* YMnAl2 (Cmcm): r²SCAN ε_2 at 3 eV excluding the intraband (Drude) term 11, ε_2 at 5 eV excluding the intraband (Drude) term 8.6
* Ti-Mn-Ga compound Ti5Mn4Ga (P4/mmm): r²SCAN ε_2 at 3 eV excluding the intraband (Drude) term 24, ε_2 at 5 eV excluding the intraband (Drude) term 9.8
* lanthanum aluminum silicide (LaAlSi) (I-4m2): r²SCAN ε_2 at 3 eV excluding the intraband (Drude) term 14, ε_2 at 5 eV excluding the intraband (Drude) term 9.7
* ordered TiSe0.5S1.5 (Pm): r2SCAN+rVV10 ε_2 at 0.5 eV excluding the intraband (Drude) term 5.7, ε_2 at 0.75 eV excluding the intraband (Drude) term 9.9, ε_2 at 1 eV excluding the intraband (Drude) term 9.8, ε_2 at 1.25 eV excluding the intraband (Drude) term 12, ε_2 at 1.5 eV excluding the intraband (Drude) term 17, ε_2 at 2 eV excluding the intraband (Drude) term 17
* Sr-Au-Bi compound SrAu6Bi2 (Immm): r²SCAN ε_2 at 3 eV excluding the intraband (Drude) term 12, ε_2 at 5 eV excluding the intraband (Drude) term 5.2
* Mg-Pd-Pt compound Mg3Pd12Pt (P4/mmm): r²SCAN ε_2 at 0.5 eV excluding the intraband (Drude) term 102, ε_2 at 0.75 eV excluding the intraband (Drude) term 72, ε_2 at 1 eV excluding the intraband (Drude) term 49, ε_2 at 1.25 eV excluding the intraband (Drude) term 34, ε_2 at 1.5 eV excluding the intraband (Drude) term 26, ε_2 at 2 eV excluding the intraband (Drude) term 16
* Mg-Hf-In compound MgHfIn2 (P4/mmm): r²SCAN ε_2 at 3 eV excluding the intraband (Drude) term 17, ε_2 at 5 eV excluding the intraband (Drude) term 11
* Hf4Zn3In (Pmmm): r²SCAN ε_2 at 0.5 eV excluding the intraband (Drude) term 54, ε_2 at 0.75 eV excluding the intraband (Drude) term 48, ε_2 at 1 eV excluding the intraband (Drude) term 39, ε_2 at 1.25 eV excluding the intraband (Drude) term 25, ε_2 at 1.5 eV excluding the intraband (Drude) term 20, ε_2 at 2 eV excluding the intraband (Drude) term 16
* barium iridium oxide (Ba3Ir2O7) (I4/mmm): r²SCAN ε_2 at 3 eV excluding the intraband (Drude) term 2.7, ε_2 at 5 eV excluding the intraband (Drude) term 2.7
* Zr4IrPt (P4/mcc): r²SCAN ε_2 at 3 eV excluding the intraband (Drude) term 13, ε_2 at 5 eV excluding the intraband (Drude) term 11
* iron palladium phosphide (FePdP6) (C2/m): r²SCAN ε_2 at 0.5 eV excluding the intraband (Drude) term 2.7, ε_2 at 0.75 eV excluding the intraband (Drude) term 1.7, ε_2 at 1 eV excluding the intraband (Drude) term 1.9, ε_2 at 1.25 eV excluding the intraband (Drude) term 5.0, ε_2 at 1.5 eV excluding the intraband (Drude) term 9.2, ε_2 at 2 eV excluding the intraband (Drude) term 15
* La-Ni-Zn compound La3Ni2Zn2 (C2/m): r²SCAN ε_2 at 3 eV excluding the intraband (Drude) term 10, ε_2 at 5 eV excluding the intraband (Drude) term 5.1
* copper arsenide (Cu5As) (Cmmm): r²SCAN ε_2 at 0.5 eV excluding the intraband (Drude) term 60, ε_2 at 0.75 eV excluding the intraband (Drude) term 33, ε_2 at 1 eV excluding the intraband (Drude) term 24, ε_2 at 1.25 eV excluding the intraband (Drude) term 19, ε_2 at 1.5 eV excluding the intraband (Drude) term 15, ε_2 at 2 eV excluding the intraband (Drude) term 13
* Sc-Mg-Ni-Au compound Sc5Mg2Ni2Au (P4/mbm): r²SCAN ε_2 at 3 eV excluding the intraband (Drude) term 9.8, ε_2 at 5 eV excluding the intraband (Drude) term 8.2
* La4MgZn2Ga (R-3m): r²SCAN ε_2 at 3 eV excluding the intraband (Drude) term 11, ε_2 at 5 eV excluding the intraband (Drude) term 4.8
* yttrium indium silicide (Y2In3Si2) (C2/m): r²SCAN ε_2 at 0.5 eV excluding the intraband (Drude) term 48, ε_2 at 0.75 eV excluding the intraband (Drude) term 46, ε_2 at 1 eV excluding the intraband (Drude) term 45, ε_2 at 1.25 eV excluding the intraband (Drude) term 38, ε_2 at 1.5 eV excluding the intraband (Drude) term 35, ε_2 at 2 eV excluding the intraband (Drude) term 28
* lanthanum rhodium arsenide (La3Rh7As4) (C2/m): r²SCAN ε_2 at 0.5 eV excluding the intraband (Drude) term 49, ε_2 at 0.75 eV excluding the intraband (Drude) term 36, ε_2 at 1 eV excluding the intraband (Drude) term 29, ε_2 at 1.25 eV excluding the intraband (Drude) term 29, ε_2 at 1.5 eV excluding the intraband (Drude) term 25, ε_2 at 2 eV excluding the intraband (Drude) term 20
* ZrNbFe4 (F-43m): r²SCAN ε_2 at 0.5 eV excluding the intraband (Drude) term 42, ε_2 at 0.75 eV excluding the intraband (Drude) term 33, ε_2 at 1 eV excluding the intraband (Drude) term 39, ε_2 at 1.25 eV excluding the intraband (Drude) term 38, ε_2 at 1.5 eV excluding the intraband (Drude) term 34, ε_2 at 2 eV excluding the intraband (Drude) term 30
* Sc-Ni-Zn compound Sc3Ni3Zn8 (Immm): r²SCAN ε_2 at 0.5 eV excluding the intraband (Drude) term 104, ε_2 at 0.75 eV excluding the intraband (Drude) term 68, ε_2 at 1 eV excluding the intraband (Drude) term 44, ε_2 at 1.25 eV excluding the intraband (Drude) term 33, ε_2 at 1.5 eV excluding the intraband (Drude) term 27, ε_2 at 2 eV excluding the intraband (Drude) term 16
* Ba-Au-Ga compound BaAu6Ga (R-3m): r²SCAN ε_2 at 0.5 eV excluding the intraband (Drude) term 79, ε_2 at 0.75 eV excluding the intraband (Drude) term 49, ε_2 at 1 eV excluding the intraband (Drude) term 32, ε_2 at 1.25 eV excluding the intraband (Drude) term 21, ε_2 at 1.5 eV excluding the intraband (Drude) term 20, ε_2 at 2 eV excluding the intraband (Drude) term 19
* CaRh6SiAs3 (P-6m2): r²SCAN ε_2 at 0.5 eV excluding the intraband (Drude) term 45, ε_2 at 0.75 eV excluding the intraband (Drude) term 37, ε_2 at 1 eV excluding the intraband (Drude) term 23, ε_2 at 1.25 eV excluding the intraband (Drude) term 24, ε_2 at 1.5 eV excluding the intraband (Drude) term 23, ε_2 at 2 eV excluding the intraband (Drude) term 20
* strontium lanthanum nickel boride (SrLaNi8B2) (P6/mmm): r²SCAN ε_2 at 0.5 eV excluding the intraband (Drude) term 62, ε_2 at 0.75 eV excluding the intraband (Drude) term 50, ε_2 at 1 eV excluding the intraband (Drude) term 52, ε_2 at 1.25 eV excluding the intraband (Drude) term 35, ε_2 at 1.5 eV excluding the intraband (Drude) term 24, ε_2 at 2 eV excluding the intraband (Drude) term 25
* Er-Ni-Pb compound Er2Ni2Pb (Cmmm): r²SCAN ε_2 at 0.5 eV excluding the intraband (Drude) term 55, ε_2 at 0.75 eV excluding the intraband (Drude) term 42, ε_2 at 1 eV excluding the intraband (Drude) term 22, ε_2 at 1.25 eV excluding the intraband (Drude) term 21, ε_2 at 1.5 eV excluding the intraband (Drude) term 21, ε_2 at 2 eV excluding the intraband (Drude) term 15
* Ru-Au-Zn compound RuAuZn2 (P4/mmm): r²SCAN ε_2 at 0.5 eV excluding the intraband (Drude) term 51, ε_2 at 0.75 eV excluding the intraband (Drude) term 29, ε_2 at 1 eV excluding the intraband (Drude) term 23, ε_2 at 1.25 eV excluding the intraband (Drude) term 24, ε_2 at 1.5 eV excluding the intraband (Drude) term 25, ε_2 at 2 eV excluding the intraband (Drude) term 20